Computed values

At the ωB97M-V//ωB97X-D3(BJ) level, the gas-phase dissociation RuMeCl2 → RuCl2 + CH3 (remark: not checked against measurements) shows a bond dissociation energy at 0 K of 1.84 eV.
At the r2SCAN-D4//ωB97X-D3(BJ) level, the removal of one oxygen atom from an isolated MoOCl(NH<sub>2</sub>) molecule to leave MoCl(NH<sub>2</sub>) (remark: not checked against measurements; a ground state's spin is unsure) shows a bond dissociation energy at 0 K of 6.62 eV.
According to PBE0-D3(BJ)//ωB97X-D3(BJ), the gas-phase dissociation AlMe2(CH2tBu) → AlMe(CH2tBu) + CH3 (remark: not checked against measurements) has a bond dissociation energy at 0 K of 3.35 eV.
According to ωB97M-V//ωB97X-D3(BJ), the gas-phase dissociation HfMe(NMe2) → Hf(NMe2) + CH3 (remark: not checked against measurements; the spin-orbit correction may lower a closed shell slightly too much) has a bond dissociation energy at 0 K of 3.03 eV.
According to PBE0-D3(BJ)//ωB97X-D3(BJ), the gas-phase dissociation BMe2(SMe) → BMe(SMe) + CH3 (remark: not checked against measurements) has a bond dissociation energy at 0 K of 4.19 eV.
At the B2GP-PLYP-D3(BJ)//ωB97X-D3(BJ) level, the gas-phase dissociation MoCl5(AsH3) → MoCl5 + AsH3 (remark: not checked against measurements) shows a bond dissociation energy at 0 K of 0.62 eV.
According to PBE0-D3(BJ)//ωB97X-D3(BJ), the gas-phase dissociation SiF3(OMe) → SiF2(OMe) + F (remark: not checked against measurements) has a bond dissociation energy at 0 K of 6.76 eV.
At the B2GP-PLYP-D3(BJ)//ωB97X-D3(BJ) level, the removal of one bromine atom from an isolated ReO<sub>3</sub>Br molecule to leave ReO<sub>3</sub> (remark: not checked against measurements) shows a bond dissociation energy at 0 K of 3.83 eV.